DFT results

* Ga4AlP2As3 (Cm): WC (remark: doubtful: it includes the strain energy of another functional's geometry) energy of mixing from Al5P2As3 and Ga5P2As3 in the Imm2 structure -3.610 meV/atom